## LaAlB2O6 (R-3), S substituting for O, 16.7% S
HSE06 hybrid DFT results
lattice constant a: 4.917 Å
c: 16.82 Å
average nearest-neighbor distance at the doped site: 1.831 Å
volumetric strain based on volume per atom: 12.23 %

## Zn₂Ag₅Mg₅ (C2/m, #12), Zn-site Sn, sublattice concentration 1/6
r2SCAN meta-GGA results
lattice constant a: 7.986 Å
lattice constant b: 4.598 Å
c: 12.34 Å
avg. dopant–NN distance (11 neighbors): 2.995 Å
volumetric strain based on volume per atom: 1.940 %

## TaNa₂CsS₄ (I4̄2m, #121)
r2SCAN meta-GGA results
lattice constant a: 7.264 Å
c: 8.986 Å

## Al₅Ni₃Ru₃Ta (P4mm, #99), Ru-site Ag (next to 8 Al, 1 Ni and 5 Ru), sublattice concentration 1/12
DFT (PBEsol) results
lattice constant a: 2.993 Å
c: 17.43 Å
avg. dopant–NN distance (14 neighbors): 2.784 Å
volumetric strain based on volume per atom: 0.396 %

## Zn₇Se₂Te₅ (Cm, #8), Te-site Cl (site 5 of 5), sublattice concentration 1/15
r2SCAN meta-GGA results
lattice constant a: 7.351 Å
lattice constant b: 4.235 Å
c: 24.32 Å
avg. dopant–NN distance (4 neighbors): 2.646 Å
volumetric strain based on volume per atom: 0.102 %

## Se₂S (C2, #5), S-site I, sublattice concentration 1/18
r²SCAN+D3(BJ) results
lattice constant a: 7.293 Å
lattice constant b: 4.608 Å
c: 4.814 Å
avg. dopant–NN distance (2 neighbors): 2.871 Å
volumetric strain based on volume per atom: 1.913 %

## Ni₅Co₃ (Pmm2, #25)
r2SCAN meta-GGA results
lattice constant a: 2.458 Å
lattice constant b: 3.995 Å
c: 8.613 Å

## GaInAg₂Ca₄ (R3̄m, #166), Ga-site Hg, sublattice concentration 1/4
r2SCAN meta-GGA results
lattice constant a: 5.269 Å
c: 25.79 Å
avg. dopant–NN distance (8 neighbors): 3.230 Å
volumetric strain based on volume per atom: 0.528 %

## Mg₂TiO₄ (dimagnesium titanate) (Pbam, #55)
r2SCAN meta-GGA results
lattice constant a: 5.089 Å
lattice constant b: 9.531 Å
c: 2.941 Å

## Cs2SrCdAs2 (P-4m2)
HSE06 hybrid DFT results
lattice constant a: 5.022 Å
c: 8.605 Å

## Cd5Hg3Se2Te6 (Pmm2), P substituting for Te (site 2 of 4), 1 in 12
r2SCAN meta-GGA results
lattice constant a: 4.547 Å
lattice constant b: 18.25 Å
c: 6.357 Å
avg. dopant–NN distance (4 neighbors): 2.502 Å
volumetric strain based on volume per atom: -2.288 %

## Sn₂K₂S₅ (C2/c, #15), S-site As (site 1 of 3), sublattice concentration 1/20
r2SCAN meta-GGA results
lattice constant a: 11.19 Å
lattice constant b: 7.882 Å
c: 11.67 Å
avg. dopant–NN distance (2 neighbors): 2.645 Å
volumetric strain based on volume per atom: 1.029 %

## Sc2Ni2BiSb (R3m)
r2SCAN meta-GGA results
lattice constant a: 4.346 Å
c: 21.33 Å

## Pt₂Mo₃W₃ (P4mm, #99), Pt-site Ga (next to 4 Mo and 8 W), sublattice concentration 1/8
r2SCAN meta-GGA results
lattice constant a: 3.955 Å
c: 7.910 Å
avg. dopant–NN distance (12 neighbors): 2.794 Å
volumetric strain based on volume per atom: -0.177 %

## Sn₂Y (Fddd, #70)
DFT (PBEsol) results
lattice constant a: 5.839 Å
lattice constant b: 5.835 Å
c: 19.46 Å
ρ: 6.537 g/cm³
mean NN distance: 2.985 Å
mean Sn–neighbor distance (3 nearest neighbors): 2.867 Å

## HfBaSe₃ (Cmcm, #63)
r2SCAN meta-GGA results
lattice constant a: 5.195 Å
lattice constant b: 21.76 Å
c: 5.249 Å

## SnGe₅Si₂ (I4̄, #82)
r2SCAN meta-GGA results
lattice constant a: 5.722 Å
c: 11.41 Å

## Pb₇SSe₄Te₂ (I4mm, #107)
r2SCAN meta-GGA results
lattice constant a: 4.431 Å
c: 44.17 Å

## AuPt₂Cr (P4/mmm, #123)
DFT (PBEsol) results
lattice constant a: 3.932 Å
c: 3.878 Å

## Ge₂MnSe₄ (R3̄m, #166), Mn-site Fe, sublattice concentration 1/4
r²SCAN+rVV10 results
lattice constant a: 3.699 Å
c: 38.63 Å
avg. dopant–NN distance (6 neighbors): 2.551 Å
volumetric strain based on volume per atom: -0.486 %

## Li₃MnO₄ (lithium hypomanganate) (Pmn2₁, #31)
HSE06 hybrid DFT results
lattice constant a: 6.251 Å
lattice constant b: 5.376 Å
c: 4.934 Å

## Au₂LaGe₂ (I4/mmm, #139), Au-site Ni, sublattice concentration 1/10
r2SCAN meta-GGA results
lattice constant a: 4.445 Å
c: 10.40 Å
avg. dopant–NN distance (4 neighbors): 2.420 Å
volumetric strain based on volume per atom: -1.820 %

## 2H delafossite CuYO₂, O-site H, sublattice concentration 1/16
r2SCAN meta-GGA results
lattice constant a: 3.558 Å
c: 11.13 Å
average nearest-neighbor distance at the doped site: 1.519 Å
volumetric strain based on volume per atom: -0.356 %

## Ba2MgCu3As4 (P-4m2)
r2SCAN meta-GGA results
lattice constant a: 4.473 Å
c: 10.47 Å

## MgV4S8 (F-43m), Te substituting for S (4-fold site), 1 in 32
r2SCAN meta-GGA results
lattice constant a: 9.883 Å
avg. dopant–NN distance (4 neighbors): 2.916 Å
volumetric strain based on volume per atom: 0.416 %

## Sn₅InY₈ (I4̄, #82)
r2SCAN meta-GGA results
lattice constant a: 9.303 Å
c: 9.312 Å

## Mn2CoAl (F-43m), Re substituting for Co, 1 in 8
r2SCAN meta-GGA results
remark: doubtful
lattice constant a: 5.929 Å
avg. dopant–NN distance (8 neighbors): 2.632 Å
volumetric strain based on volume per atom: 1.135 %

## ZnHg₂Mg₃Te₆ (P3m1, #156)
r2SCAN meta-GGA results
lattice constant a: 4.558 Å
c: 22.32 Å

## Ta₂P (I4/mcm, #140)
r2SCAN meta-GGA results
lattice constant a: 5.965 Å
c: 5.226 Å
ρ: 14.04 g/cm³
mean NN distance: 2.578 Å
mean P–neighbor distance (10 nearest neighbors): 2.585 Å

## BiSb3Te6 (C2), Se substituting for Te (site 3 of 6), 1 in 18
DFT (PBEsol) results
lattice constant a: 7.538 Å
lattice constant b: 22.38 Å
c: 4.393 Å
avg. dopant–NN distance (6 neighbors): 3.059 Å
volumetric strain based on volume per atom: -0.979 %

## Al₄NiRu₃ (Pmmm, #47), Ni-site Co, sublattice concentration 1/4
r2SCAN meta-GGA results
lattice constant a: 2.999 Å
lattice constant b: 4.144 Å
c: 8.303 Å
avg. dopant–NN distance (14 neighbors): 2.702 Å
volumetric strain based on volume per atom: -0.147 %

## FeCa₂N₂ (C2/m, #12)
DFT (PBEsol) results
remark: not the ground state
lattice constant a: 10.68 Å
lattice constant b: 4.908 Å
c: 6.566 Å
ρ: 3.695 g/cm³
mean NN distance: 2.028 Å
∠(a, c) of the conventional cell: 121.1 °